At the HSE06 hybrid DFT level, the (011) facet of ordered Mg0.25Zn0.75S (space group Pm) (terminated by MgZnS2 over Zn2S2, from the bulk band edges) shows an EA of 2.99 eV.
At the r2SCAN with HSE06 band edges level, a La-on-Sr substitution in BaSr2O3 (space group P-3m1) (growth conditions most conducive to defect formation) (remark: further charges may be stable) shows a formation energy for E_F in the middle of the band gap of -1.78 eV.
According to r2SCAN meta-GGA, the (100) surface of olivine-type CaYGaO4 (space group Pnma) (ending in GaO over 2 O, from the bulk band edges) has an IP of 6.96 eV.
At the r2SCAN meta-GGA level, the (101) surface of Cu2GaBSe4 (space group I-4) (ending in Se over Ga, from the bulk band edges) shows an EA of 3.76 eV.
According to HSE06 hybrid DFT, the (10-1) surface of Ba2SiTe2Se2 (space group P21/m) (ending in Ba over Te, from the bulk band edges) has an IP of 4.47 eV.
At the r2SCAN with HSE06 band edges level, a vacant La site in lanthanum niobate (space group I4_1/a) (growth conditions most conducive to defect formation) (remark: further charges may be stable) shows a formation energy for E_F in the middle of the band gap of 1.90 eV.
According to r2SCAN with HSE06 band edges, O on Ge's site in cubic antiperovskite Ca3GeO (space group Pm-3m) (in the growth that favours it most) (remark: further charges may be stable) has a formation energy for E_F in the middle of the band gap of 3.03 eV.
At the r2SCAN meta-GGA level, diffusion of interstitial Br in ordered zinc-blende In0.5Ga0.5As (singly negative) shows a 2D migration barrier in the (0 0 1) plane of 0.98 eV and an upper-bound migration barrier for 3D percolation of 1.37 eV.
At the r2SCAN with HSE06 band edges level, O vacancy in Ba3ZnPtO6 (space group R-3c) (in the growth that favours it most) (remark: further charges may be stable) shows a formation energy for E_F in the middle of the band gap of 1.51 eV.
According to r2SCAN meta-GGA, the (100) facet of BiNiSe (space group P2_13) (terminated by BiSe over Ni) has a direction-averaged surface stress (tensile positive) of 1.3 N/m.
According to HSE06 hybrid DFT, the (100) facet of orthorhombic silicon disulfide (space group Ibam) (terminated by S over Si, from the bulk band edges) has an EA of 3.03 eV.
According to r2SCAN+rVV10, the (001) surface of Ga2GeTe (space group I-42d) (ending in half a plane of Ga over GeTe) has a depth of empty surface states below the conduction band minimum of 0.14 eV and a direction-averaged surface stress (tensile positive) of 0.3 N/m.